Task: estimate the GGA-PBEsol result for orthorhombic Ni3Fe6Si2Ge (space group Imm2).
Answer: average volume per atom 11.0 A^3/atom

Task: estimate the mBEEF result for tetragonal Co2YSiAs (space group I4mm).
Answer: net spin moment 0.27 μ_B/atom

Task: estimate the r²SCAN result for Ba2Au (space group R-3m) (on the lattice of Ba2Pt).
Answer: intrinsic resistivity at 300 K 63.7 micro-ohm cm

Q: What does r²SCAN give for rhombohedral AlGaN2 (space group R3m)?
A: The average volume per atom is 10.9 A^3/atom.

Task: estimate the LDA result for Heusler GaMnCo2.
Answer: density of states N(E) averaged over approximately E_F ± 0.2 eV 0.522 states/eV per atom, Fermi-surface average of v_F 1.818 10⁵ m/s, DOS spin polarization near E_F 84.96 % and largest atomic spin magnetic moment 2.509 μB
Experiment gives it an ordered moment of 3 μB (L21, for Mn).

Task: estimate the PET-OMat-S (machine-learned potential) result for monoclinic PbCaBa2Te4 (space group P2/m).
Answer: average volume per atom 39.2 A^3/atom

Q: What does HSE give for cubic SnMg4SiO8 (space group F-43m) (remark: doubtful: it includes the strain energy of another functional's geometry)?
A: The mixing energy relative to Mg2SiO4 and Mg2SnO4 in the Fd-3m structure is 31.13 meV/atom.

Task: estimate the HSEsol+SOC result for rhombohedral Ga3InP4 (space group R3m).
Answer: calculated band gap E_g 1.78 eV

Task: estimate the GGA-PBEsol result for rhombohedral Li2RbAs (space group R-3m).
Answer: average volume per atom 24.9 A^3/atom

Q: What does rev-vdW-DF2 give for orthorhombic HfSSe (space group Pmn21)?
A: The calculated band gap E_g is 0.75 eV.

Task: estimate the MN15-L result for orthorhombic calcium thioaluminate (space group Cccm).
Answer: electron effective mass 0.69 m0

Task: estimate the r²SCAN0 result for 4H-silicon carbide.
Answer: calculated band gap E_g 4.12 eV
Measurements on SiC (P63mc) find a band gap of 3.27 eV (4H).